First-principles data

## MnRu3 (space group P63/mmc), (10-13) surface
DFT (r2SCAN) results
work function φ: 4.42 eV

## L10 PdAg (space group P4/mmm), (110) surface
DFT (r2SCAN) results
work function φ: 4.76 eV